DFT results

| crystal | symmetry | theory | D$_{calc}$ [g/cc] | decomposition energy (negative if stable) [meV/atom] | E$_{coh}$ per atom [eV per atom] | DOS at the Fermi level [per eV per atom] |
|---|---|---|---|---|---|---|
| tetragonal CaMnSi | P4/nmm | r²SCAN | 3.29 | -87 | 3.86 | 0.03 |
| monoclinic GeIr$_2$O$_5$ | Cc | r²SCAN | 10.59 | 90 | 5.17 | 0.36 |